DFT results

SrAu2GaSn in Imm2 | PET-OMat-S (machine-learned potential) (remark: without LO-TO splitting) | highest zone-center phonon frequency 200 cm⁻¹
Rh1 Sc1 Zn4 in F$\bar{4}$3m, cubic | HSE06 hybrid DFT | volume 14.6 Å³ per atom
ordered AlP$_{0.5}$As$_{0.25}$Sb$_{0.25}$ in Amm2, orthorhombic, under biaxial strain of +1.5% in the (001) plane | r2SCAN meta-GGA | volume 23.5 Å³ per atom
ordered Mg$_{0.5}$Cd$_{0.25}$Zn$_{0.25}$S in I$\bar{4}$2m, tetragonal | LC-ωPBE | theoretical smallest direct gap 8.487 eV
As4 In4 Mg1 Se1 in R3m, rhombohedral | evGW0@r2SCAN | theoretical smallest direct gap 0.632 eV
Ga1 Pd1 Zr1 in P$\bar{6}$m2, hexagonal | DFT (PBEsol) | mean Fermi velocity 4.704 10⁵ m/s | shear modulus (Hill average) 57.30 GPa | Young's modulus (Hill average) 151.6 GPa | elastic constant C11 270.4 GPa | elastic constant C12 122.0 GPa | elastic constant C13 98.99 GPa
Cu2Al3 in P-3m1, +2% uniaxial strain along [11-20], other dimensions held | TM | density of states within about 0.2 eV of the Fermi level 0.257 states/eV per atom | energy relative to the unstrained cell 2.482 meV/atom | uniaxial stress, positive in tension 3.572 GPa
N3 Y1 Zn3 in P6$_3$/mmc, hexagonal | DFT (PBEsol) | hole mass (harmonic mean over directions) 0.309 m_e | shear modulus (Hill average) 87.64 GPa | Young's modulus (Hill average) 221.6 GPa | elastic constant C11 297.5 GPa | elastic constant C12 113.0 GPa
chalcopyrite silver aluminum selenide in I$\bar{4}$2d, tetragonal, +2% [100] uniaxial strain, lateral dimensions fixed | r2SCAN meta-GGA | lowest optical phonon at the zone centre (negative if imaginary) 29.67 cm⁻¹ | mean electronic relative permittivity 6.079 | long-wavelength refractive index (mean over directions) 2.466 [experimental value: unstrained AgAlSe2 (chalcopyrite, I-42d): refractive index 2.47]
Mn5 Rh1 in P$\bar{6}$2m, hexagonal | DFT-LDA | density of states within about 0.2 eV of the Fermi level 1.234 states/eV per atom
ordered Rb$_{0.5}$K$_{0.5}$MgSb in P4mm, tetragonal | PET-OMat-S (machine-learned potential) | bulk modulus 20 GPa
Nb in Im-3m, -2% biaxial strain in the (001) plane | SG4 | resistivity times mean free path, ρλ (in the basal plane) 3.720 10⁻¹⁶ Ω m² | resistivity times mean free path, ρλ (along c) 3.881 10⁻¹⁶ Ω m² | energy relative to the unstrained cell 13.12 meV/atom | mean in-plane stress, positive in tension -5.747 GPa